{"formula": "Ga₂SeS", "sg": "#186", "case": "-1.5% biaxial (0001) strain at constant perpendicular cell length", "xc": "r2SCAN+D4", "calculated bandgap [eV]": 1.78}
{"formula": "WSeTe", "sg": "#186", "xc": "MACE-MPA-0+D3(BJ) (machine-learned potential)", "formation energy per atom [eV atom⁻¹]": -0.33}